compound  symmetry  case  functional  result
Y8Ge3SbTe4  R-3m  neutral Te-on-Ge antisite, 32-atom cell  r2SCAN  mean density of states in a window of roughly ±0.4 eV centred on E_F 0.264 states/eV per atom
Ti7CN6  C2/m, no. 12  -  r2SCAN+D3(BJ)-ATM  mean density of states in a window of roughly ±0.4 eV centred on E_F 0.386 states/eV per atom
MgZr2ScRu2  I4mm, no. 107  -  PBEsol  mean density of states in a window of roughly ±0.4 eV centred on E_F 0.667 states/eV per atom; enthalpy of mixing ΔH_mix from the P4/mmm end members MgSc3Ru2 and MgZr3Ru2 -2.692 meV atom⁻¹
Ag2GeTe3  Cm, no. 8  -  PBEsol  mean density of states in a window of roughly ±0.4 eV centred on E_F 0.284 states/eV per atom
TaW3S8  Imm2, no. 44  As incorporated on the S sublattice (AsS) (site 4 of 4), 1/16 substitution  LDA  mean density of states in a window of roughly ±0.4 eV centred on E_F 0.288 states/eV per atom
Y2AgNi3Ge4  C222  Al substituting for Ge (site 2 of 3), 1 in 12  LDA  mean density of states in a window of roughly ±0.4 eV centred on E_F 0.481 states/eV per atom
Hf2PdAg3  P4mm, no. 99  Cu incorporated on the Pd sublattice (CuPd), 1/4 substitution  PBEsol  mean density of states in a window of roughly ±0.4 eV centred on E_F 0.407 states/eV per atom; electron spin polarization in an energy window around E_F 1.11 %; max. atomic spin moment m_s 0.130 μB
Ba4CoNi3Ga8  Cm, no. 8  -  r2SCAN  mean density of states in a window of roughly ±0.4 eV centred on E_F 0.607 states/eV per atom; enthalpy of mixing ΔH_mix from the Cmcm end members BaNiGa2 and BaCoGa2 -0.718 meV atom⁻¹
Ti3Rh2NiGaAl2  Amm2, no. 38  neutral missing Ti atom (VTi) (site 2 of 2), 27 atoms/cell  HSE06  mean density of states in a window of roughly ±0.4 eV centred on E_F 0.458 states/eV per atom
La2RuRhGe4  Pm, no. 6  -  r2SCAN  mean density of states in a window of roughly ±0.4 eV centred on E_F 0.379 states/eV per atom
Zr4AuIn3  P4/mmm, no. 123  -  MS0  mean density of states in a window of roughly ±0.4 eV centred on E_F 0.628 states/eV per atom
D022 niobium trialuminide  -  -  rMS-RPBEl  mean density of states in a window of roughly ±0.4 eV centred on E_F 0.170 states/eV per atom
Mo2GeSi3  P4mm  Pb substituting for Ge, 1 in 4  vdW-DF3-opt2  mean density of states in a window of roughly ±0.4 eV centred on E_F 0.175 states/eV per atom
PdAg3  P63/mmc, no. 194  -  HSE06  mean density of states in a window of roughly ±0.4 eV centred on E_F 0.228 states/eV per atom
Ag2AuSn4  C2/m, no. 12  -  HSE06  mean density of states in a window of roughly ±0.4 eV centred on E_F 0.350 states/eV per atom
HfPdAu2  Pmmn, no. 59  neutral Hf antisite on the Au site (HfAu), 32 atoms/cell  HSE06  mean density of states in a window of roughly ±0.4 eV centred on E_F 0.338 states/eV per atom
TiTe  Pnma  -  LDA (VWN)  mean density of states in a window of roughly ±0.4 eV centred on E_F 0.801 states/eV per atom
Hf2NiAl3  P63/mmc, no. 194  Mo incorporated on the Hf sublattice (MoHf), 1/12 substitution  optB86b-vdW  mean density of states in a window of roughly ±0.4 eV centred on E_F 0.784 states/eV per atom
ordered In0.5Ga0.5Sb  C222, no. 21  -  r2SCAN+SOC  mean density of states in a window of roughly ±0.4 eV centred on E_F 0.396 states/eV per atom
Sr2Au3Ag  Cm, no. 8  -  HSE06  mean density of states in a window of roughly ±0.4 eV centred on E_F 0.277 states/eV per atom
CaPt2O4  P42/mmc, no. 131  neutral missing Pt atom (VPt), 28 atoms/cell  r2SCAN  mean density of states in a window of roughly ±0.4 eV centred on E_F 0.689 states/eV per atom
Hf3TiSe8  P2/m  As substituting for Se (site 3 of 4), 12.5% As  rVV10  mean density of states in a window of roughly ±0.4 eV centred on E_F 0.295 states/eV per atom
FeNiZn2  P4mm  Os substituting for Fe, 1 in 8  r2SCAN  mean density of states in a window of roughly ±0.4 eV centred on E_F 0.450 states/eV per atom; electron spin polarization in an energy window around E_F -21.39 %; total magnetic moment per cell 23.61 μB; max. atomic spin moment m_s 2.950 μB
Co2HfSi2  I4/mmm, no. 139  Ca incorporated on the Hf sublattice (CaHf), 1/5 substitution  BLYP  mean density of states in a window of roughly ±0.4 eV centred on E_F 0.557 states/eV per atom
Hf3Cu4Si2  P-62m  -  rSCAN  mean density of states in a window of roughly ±0.4 eV centred on E_F 0.315 states/eV per atom
ScZn2Ga2  I4/mmm, no. 139  Al incorporated on the Ga sublattice (AlGa), 1/10 substitution  HSE12  mean density of states in a window of roughly ±0.4 eV centred on E_F 0.182 states/eV per atom
LaZnAl2Si  I4mm, no. 107  -  PBEsol  mean density of states in a window of roughly ±0.4 eV centred on E_F 0.453 states/eV per atom
HfRh6Si4  P-6m2  Ir substituting for Rh (5-fold site), 1 in 18  r2SCAN  mean density of states in a window of roughly ±0.4 eV centred on E_F 0.382 states/eV per atom
TaWMoP3  P-6m2, no. 187  -  HISS  mean density of states in a window of roughly ±0.4 eV centred on E_F 0.335 states/eV per atom
Y2TaPd9  P4/mmm, no. 123  neutral B interstitial (B_i), 24 atoms/cell  HISS  mean density of states in a window of roughly ±0.4 eV centred on E_F 0.448 states/eV per atom
Ti2TaAl9  P-1  Cd substituting for Al (site 3 of 4), 1 in 18  HSE06  mean density of states in a window of roughly ±0.4 eV centred on E_F 0.301 states/eV per atom
TiPd2  I4/mmm, no. 139  -  MS-B86bl  mean density of states in a window of roughly ±0.4 eV centred on E_F 0.622 states/eV per atom